Simulation summary

r2SCAN run on Li4TcH5 [I4/m] finished: heat of formation = -0.40 eV/atom